Simulation summary

SnSeTe (Te content 10%) in Pnma, #62, chemically disordered alloy by DFT-HSE06 → theoretical band gap bowing parameter 0.12 eV
CuGa<sub>0.625</sub>B<sub>0.375</sub>Se<sub>2</sub> in I-42d, #122, chemically disordered alloy by DFT-HSE06 → theoretical band gap bowing parameter 1.00 eV
MgGe<sub>0.125</sub>Si<sub>0.875</sub>As<sub>2</sub> in I-42d, #122, chemically disordered alloy by DFT-HSE06 → theoretical band gap bowing parameter 0.04 eV
ZnGe(As<sub>0.893</sub>P<sub>0.107</sub>)<sub>2</sub> in I-42d, #122, chemically disordered alloy by DFT-HSE06 → theoretical band gap bowing parameter 0.14 eV